Computed values

| Formula | Symmetry | System | measured | Functional | Theoretical band gap [eV] |
|---|---|---|---|---|---|
| Hf3Si2 | P4/mbm | - | - | HSEsol | 0.00 |
| (0 1 0)-oriented Cs2AgCuO4 surface | Amm2 | slab thickness = 10.4 Å | - | r²SCAN+rVV10 | 1.15 |
| (0 0 1)-oriented BaNiSi surface | Cmce | slab thickness = 7.5 Å | - | HSE06 | 0.00 |
| (1 0 1)-oriented TaPd surface | P4/mmm | slab thickness = 11.5 Å | - | mBEEF | 0.00 |
| (11-20)-oriented Co2NiAl3 surface | P3m1 | slab thickness = 6.7 Å | - | HISS | 0.00 |
| Mg4SeTe3 | R3m | (11-20) surface, 11.2 Å film | - | MS0 | 3.07 |
| orthorhombic indium monosulfide | Pnnm | - | band gap = 1.9 eV (orthorhombic) | HSE06 | 1.61 |
| Zr2O | P-3m1 | - | - | HSE12 | 0.00 |